When PtSe₂F (space group P1̄) is calculated with r2SCAN+rVV10, the vibrational free energy (298 K) is -18 meV/atom. When VMn₄Co₁₀Ge₅ (space group R3̄m) is calculated with r2SCAN+SOC, the magnetic anisotropy constant is -0.084 MJ/m³ and the magnetic anisotropy energy is -0.0086 meV per magnetic atom. When Ti₄NbCo₃ (space group Pmmm) is calculated with r2SCAN meta-GGA, the magnon bandwidth is 585 meV, the spin wave stiffness is 1830 meV Å² and the exchange stiffness is 9.7 pJ/m. When CuPSe (space group Pnma) is calculated with r2SCAN meta-GGA, the least unscreened plasma energy over polarisations is 1.20 eV. When LaZrFe₁₀ (space group Pmmm) is calculated with r2SCAN meta-GGA, the log moment slope with log volume is 0.73 and the hydrostatic bulk modulus is 122 GPa. We ran r2SCAN with HSE06's shift on amorphous As10Te78Se12 and found that its computed Tauc gap is 0.772 eV. When Al on Si's site in Bi2SiO5 (space group Cmc21) (in the growth that favours it most) is calculated with r2SCAN with HSE06 band edges (remark: further charges may be stable), the formation energy with Fermi level in mid gap is -0.17 eV. We ran r2SCAN meta-GGA on CaLa₂IrO₆ (space group P2₁/c) and found that its sizes of spin moments (with spin-orbit coupling, Ir) is 0.10 μB and its net spin moment (with spin-orbit coupling) is 0.16 μB per formula unit. When Mg2IrGa6 (space group P-3m1) is calculated with r2SCAN meta-GGA, the field gradient Vzz (Ir) is -12.6 ×10²¹ V/m² and the field gradient's asymmetry (Ir) is 0.00. We ran r2SCAN shifted to the HSE06 gap on BaCaCuO₃ (space group C2/m) and found that its Abbe number is 8.4. When the Nb₃Co/silica interface is calculated with r2SCAN meta-GGA (remark: a learned potential made the glass), the unrelaxed work of separation is 1.929 J/m². When CrNi₉Al₂ (space group P4/mmm) is calculated with r2SCAN+SOC, the magnetic anisotropy constant is 0.23 MJ/m³ and the magnetic anisotropy energy is 0.19 meV per magnetic atom. When LiPu₂N₃ (space group Immm) is calculated with r2SCAN meta-GGA, the nearest neighbours (Li–N) is 2.22 Å and the nearest neighbours (Pu–N) is 2.28 Å. We ran r2SCAN+rVV10 on C₄₄H₂₈LiN₄ (space group P1̄) and found that its energy above hull is 206 meV/atom, its cohesive energy is 5.48 eV/atom and its density is 1.38 g/cm³. We ran HSE06+SOC on electrons in YbB6 (space group Pm-3m) and found that its Seebeck coefficient at 600 K (doping 1e+18 per cm³) is -55 μV/K, its Seebeck coefficient at 600 K (doping 1e+19 per cm³) is -56 μV/K, its Seebeck coefficient at 600 K (doping 1e+20 per cm³) is -66 μV/K and its Seebeck coefficient at 600 K (doping 1e+21 per cm³) is -34 μV/K. We ran r2SCAN meta-GGA on SrCaPdAu (space group Amm2) and found that its field gradient Vzz (Au) is 20.7 ×10²¹ V/m², its field gradient's asymmetry (Au) is 0.09, its quadrupole coupling size (Au) is 274 MHz and its highest NQR line (Au) is 137 MHz. We ran r2SCAN meta-GGA on Co₃Ir₂ (space group C2/m) and found that its mean phonon frequency (Co) is 189 cm-1 and its mean phonon frequency (Ir) is 126 cm-1. When CaPt₄Ga₂ (space group P4₂/mnm) is calculated with r2SCAN meta-GGA, the field gradient Vzz (Pt) is -13.8 ×10²¹ V/m² and the field gradient's asymmetry (Pt) is 0.43. We ran r2SCAN meta-GGA on lithium tetrafluoroaurate (space group C2/c) and found that its quadrupole coupling size (Au) is 295 MHz and its highest NQR line (Au) is 149 MHz. We ran r2SCAN meta-GGA on Y2AuGa2 (space group C2/m) and found that its field gradient Vzz (Au) is 22.4 ×10²¹ V/m², its field gradient's asymmetry (Au) is 0.17, its quadrupole coupling size (Au) is 297 MHz and its highest NQR line (Au) is 149 MHz. When Ni_V in Bi₄V₂O₁₁ (space group P1̄) is calculated with r2SCAN with HSE06 band edges, the unpaired electrons (charge +3) is 2. We ran r2SCAN meta-GGA on a-Zr₀.₅₁Si₀.₂₉P₀.₂ (remark: a learned potential made the glass; the density missed its lab check) and found that its mean coordination by solid-angle shells is 10.667 and its mean bond length by solid-angle shells is 2.95 Å. We ran r2SCAN meta-GGA on the 197Au Mössbauer resonance in Ba₄AgAuO₆ (space group Cmcm) and found that its quadrupole splitting (Au) is 2.92 mm/s, its field gradient Vzz (Au) is 26.6 ×10²¹ V/m² and its field gradient's asymmetry (Au) is 0.45. When iron trigallide (space group P4₂/mnm) is calculated with GW (G0W0 from r2SCAN), the computed least direct gap is 0.84 eV, the quasiparticle weight at valence top is 0.71, the quasiparticle weight at conduction bottom is 0.72, the computed band gap with spin-orbit coupling is 0.65 eV and the computed least direct gap with spin-orbit coupling is 0.84 eV.